Calculated properties

- hexagonal Ta₉Rh₂S₆ (P6̄2m): r2SCAN meta-GGA 400–700 nm absorption cross section per volume of a sphere in water in the small-particle limit 13 μm²/μm³, 700–1350 nm absorption cross section per volume of a sphere in water in the small-particle limit 4.2 μm²/μm³
- monoclinic Al₂Ga₃V₄ (C2/m): r2SCAN meta-GGA modulus of rigidity (G) 72.6 GPa, tensile modulus 180 GPa, transverse contraction ratio 0.24, ρ 5.95 g cm⁻³, K 112 GPa, universal elastic anisotropy index 1.5
- monoclinic Bi₂TbTl₃Te₆ (C2/m): r2SCAN+rVV10 electron DOS mass mde 0.34 m_0, Nc at 300 K 5e+18 cm^-3, energy separation to the next conduction band 0.21 eV, mh* 0.62 m_0, hole DOS mass mdh 1.0 m_0, VB effective density of states at 300 K 2.5e+19 cm^-3
- CeAgAsO (P4/nmm): r2SCAN meta-GGA ε2 at 0.5 eV excluding the intraband (Drude) term 19, ε2 at 0.75 eV excluding the intraband (Drude) term 33, ε2 at 1 eV excluding the intraband (Drude) term 38, ε2 at 1.25 eV excluding the intraband (Drude) term 33, ε2 at 1.5 eV excluding the intraband (Drude) term 24, ε2 at 2 eV excluding the intraband (Drude) term 6.8
- monoclinic RuNbTa₃ (C2/m): r2SCAN meta-GGA CIELAB lightness 82, a* (CIELAB colour) 0.00, b* value 4, metric chroma C*ab 4
- orthorhombic Ga₃Ru₃Sc₂ (Pmmm): r2SCAN meta-GGA nearest-neighbour bond length d(Ru–Ga) 2.62 angstrom, nearest-neighbour bond length d(Sc–Ru) 2.66 angstrom, nearest-neighbour bond length d(Sc–Ga) 2.76 angstrom
- Mn3Si (Pmmn): r2SCAN meta-GGA (remark: metallic, and in good metals electrons carry most of the heat) Pugh ratio (K/G) 1.51, compressional wave velocity 5.75 km/s, transverse speed of sound 3.41 km/s, Debye-averaged speed of sound 3.78 km/s, characteristic Debye temperature Θ 485 K, theoretical minimum κL 1.3 W/m·K
- hexagonal GaCo₃Zr₂ (P6₃/mmc): r2SCAN meta-GGA logarithmic volume derivative of the magnetic moment 1.87, K 141 GPa
- monoclinic MnCoCsCl₆ (C2): r2SCAN+U+rVV10 hole eff. mass (12° from a) 16 m_0, effective mass of holes in the b direction 18 m_0
- orthorhombic Zn₃Mg₈Ba₃ (Immm): r2SCAN meta-GGA modulus of rigidity (G) 13.7 GPa, tensile modulus 35.1 GPa, transverse contraction ratio 0.28, ρ 3.27 g cm⁻³, K 25.1 GPa, universal elastic anisotropy index 1.1
- monoclinic NpKRb₂Cl₆ (P2₁/c): r2SCAN+U E_f -2.34 eV per atom
- monoclinic C₂H₄O₆P₂Sn₂ (P2₁/c): r2SCAN+rVV10 me* 1.40 m_0
- cubic ZnAgCuRh (F4̄3m): r2SCAN meta-GGA Rh 4d PDOS at EF (states/eV/Rh atom) 0.35, Cu 3d PDOS at EF (states/eV/Cu atom) 0.11, Ag 4d PDOS at EF (states/eV/Ag atom) 0.030, Zn 3d PDOS at EF (states/eV/Zn atom) 0.008
- Rb2Ni2PtSe4 (Fmmm): r2SCAN+rVV10 Bader volume averaged over Rb sites 27.1 Å³, Bader volume averaged over Ni sites 14.5 Å³, Bader volume averaged over Pt sites 23.2 Å³, Bader volume averaged over Se sites 28.8 Å³
- rhombohedral NiSrGe₂ (R3̄m): r2SCAN meta-GGA DOS at the Fermi level 0.30 per eV per atom
- monoclinic AlNi₄Si (C2/m): r2SCAN meta-GGA ε2 at 0.5 eV excluding the intraband (Drude) term 44, ε2 at 0.75 eV excluding the intraband (Drude) term 19, ε2 at 1 eV excluding the intraband (Drude) term 18, ε2 at 1.25 eV excluding the intraband (Drude) term 18, ε2 at 1.5 eV excluding the intraband (Drude) term 15, ε2 at 2 eV excluding the intraband (Drude) term 11